{"compound": "Au5Rh", "space_group": "Amm2, no. 38", "method": "DFT (r2SCAN)", "calculated band gap with spin-orbit coupling [eV]": 0.00}
{"compound": "La2MoN5Ta", "space_group": "P21, no. 4", "method": "DFT (r2SCAN)", "calculated band gap with spin-orbit coupling [eV]": 0.00}
{"compound": "PPt2Zr6", "space_group": "P-62m, no. 189", "method": "DFT (r2SCAN)", "calculated band gap with spin-orbit coupling [eV]": 0.00}
{"compound": "AuBa2Ga2", "space_group": "C2/c, no. 15", "method": "DFT (r2SCAN)", "calculated band gap with spin-orbit coupling [eV]": 0.00}
{"compound": "Ag2Se2Te", "space_group": "C2/m, no. 12", "method": "hybrid DFT (HSE06)", "calculated band gap with spin-orbit coupling [eV]": 0.00}
{"compound": "Au5Ba2Bi3", "space_group": "Ibam, no. 72", "method": "r²SCAN+rVV10", "calculated band gap with spin-orbit coupling [eV]": 0.00}
{"compound": "AuBaBi", "space_group": "I41md, no. 109", "method": "hybrid DFT (HSE06)", "calculated band gap with spin-orbit coupling [eV]": 0.00}
{"compound": "Hf3Ti4", "space_group": "P63/m", "method": "DFT (r2SCAN)", "calculated band gap with spin-orbit coupling [eV]": 0.00}
{"compound": "Cr2K3Te6V", "space_group": "C2/m, no. 12", "method": "r²SCAN+rVV10", "calculated band gap with spin-orbit coupling [eV]": 0.00}
{"compound": "Co2Ni5Pt5", "space_group": "C2/m, no. 12", "method": "DFT (r2SCAN)", "calculated band gap with spin-orbit coupling [eV]": 0.00}
{"compound": "AuNb4P2S20", "space_group": "C2/c, no. 15", "method": "r²SCAN+rVV10", "calculated band gap with spin-orbit coupling [eV]": 0.00}
{"compound": "BNpOP", "space_group": "Pmc21, no. 26", "method": "DFT (r2SCAN)", "calculated band gap with spin-orbit coupling [eV]": 0.00}
{"compound": "Ag6AuBi", "space_group": "P-6m2", "method": "DFT (r2SCAN)", "calculated band gap with spin-orbit coupling [eV]": 0.00}
{"compound": "AcAsO2Zr", "space_group": "Cmcm, no. 63", "method": "hybrid DFT (HSE06)", "calculated band gap with spin-orbit coupling [eV]": 0.16}
{"compound": "CrCs2Pu2Se6", "space_group": "C2/m, no. 12", "method": "r²SCAN+rVV10", "calculated band gap with spin-orbit coupling [eV]": 0.00}
{"compound": "Co2SnZn", "space_group": "Fm-3m, no. 225", "method": "DFT (r2SCAN)", "calculated band gap with spin-orbit coupling [eV]": 0.00}
{"compound": "BaIr2Sn2", "space_group": "P4/nmm, no. 129", "method": "DFT (r2SCAN)", "calculated band gap with spin-orbit coupling [eV]": 0.00}
{"compound": "BBi2Nb4", "space_group": "I4/m, no. 87", "method": "DFT (r2SCAN)", "calculated band gap with spin-orbit coupling [eV]": 0.00}
{"compound": "Ra2OsO4", "space_group": "I4/mmm", "method": "DFT (r2SCAN)", "calculated band gap with spin-orbit coupling [eV]": 0.00}
{"compound": "Bi2TeZr3", "space_group": "Cmcm, no. 63", "method": "DFT (r2SCAN)", "calculated band gap with spin-orbit coupling [eV]": 0.00}
{"compound": "Tl3Ba2NpTe6", "space_group": "C2/m", "method": "r²SCAN+rVV10", "calculated band gap with spin-orbit coupling [eV]": 0.20}
{"compound": "LaAuSbS", "space_group": "R-3m", "method": "hybrid DFT (HSE06)", "calculated band gap with spin-orbit coupling [eV]": 0.00}
{"compound": "BiSb", "space_group": "R-3m, no. 166", "method": "r²SCAN+rVV10", "calculated band gap with spin-orbit coupling [eV]": 0.00}
{"compound": "AsPo3Tl3", "space_group": "R3m, no. 160", "method": "hybrid DFT (HSE06)", "calculated band gap with spin-orbit coupling [eV]": 0.00}